DFT results

Compound, Method, Remark, Vibrational thermal conductivity at 300 K [W/(m K)]
glassy Co₄₁Ta₂₀Fe₁₅B₂₄ (at.%), r2SCAN, a learned potential made the glass; this method failed its lab check, 0.58
glassy Fe₄₁Ni₃₀Zr₇B₂₂ (at.%), r2SCAN, a learned potential made the glass; this method failed its lab check, 0.80
glassy Co₆₁Fe₂₃P₁₆ (at.%), r2SCAN, a learned potential made the glass; this method failed its lab check, 0.91
glassy Fe₇₇B₁₄P₉ (at.%), r2SCAN, a learned potential made the glass; this method failed its lab check, 0.89
amorphous Fe76Hf16Cr8, r2SCAN, a learned potential made the glass; this method failed its lab check, 0.61
glassy Co₇₅Hf₁₉Ga₆ (at.%), r2SCAN, a learned potential made the glass; this method failed its lab check, 0.63
amorphous Fe46Ni39B15, r2SCAN, a learned potential made the glass; some cells are partly ordered; this method failed its lab check, 0.97
glassy Co₆₁Ga₂₀Zr₁₉ (at.%), r2SCAN, a learned potential made the glass; this method failed its lab check, 0.81
glassy Fe₆₄Mo₁₃B₂₃ (at.%), r2SCAN, a learned potential made the glass; this method failed its lab check, 0.80
glassy Fe₅₂Ni₂₄Co₁₂B₁₂ (at.%), r2SCAN, a learned potential made the glass; some cells are partly ordered; this method failed its lab check, 0.93
glassy Fe₆₈Ta₆B₂₆ (at.%), r2SCAN, a learned potential made the glass; this method failed its lab check, 0.76
glassy Fe₇₇Cr₅P₁₈ (at.%), r2SCAN, a learned potential made the glass; this method failed its lab check, 0.90
glassy Fe₆₃Zr₂₀P₁₇ (at.%), r2SCAN, a learned potential made the glass; this method failed its lab check, 0.71
amorphous Ni83N17, r2SCAN, a learned potential made the glass; some cells are partly ordered; this method failed its lab check, 0.78
glassy Fe₈₂Ga₆B₁₂ (at.%), r2SCAN, a learned potential made the glass; this method failed its lab check, 0.93
amorphous Co52Fe33B15, r2SCAN, a learned potential made the glass; this method failed its lab check, 0.98
glassy Co₈₁P₁₉ (at.%), r2SCAN, a learned potential made the glass; some cells are partly ordered; this method failed its lab check, 0.86